First-principles data

HSE06 ΔSCF on r2SCAN+rVV10 geometries run on pristine monoclinic ZrO2(-111), C atom (in C4H9S; bonded to 2 H, C and S) of reacted BuSH (split into C4H9S (on Zr) and H (on O)), adsorption density 0.75 nm⁻² (remark: its lab check passed, but had no case like this; other products may be lower) finished: core-level C 1s binding energy (from the vacuum level of the adsorbate-free surface, calibrated to one measured line) = 289.97 eV